MACE-MPA-0 (machine-learned potential) run on VCo2 (Immm) finished: B_0 = 216 GPa
GGA-PBEsol run on AlB4N5 (Imm2) finished: B_0 = 330 GPa
PET-MAD-S 1.6 (machine-learned potential) run on SrCuSbF (P4/nmm) finished: B_0 = 56 GPa
MACE-MPA-0+D3(BJ) (machine-learned potential) run on Sb2SSeTe (P21/m) finished: B_0 = 26 GPa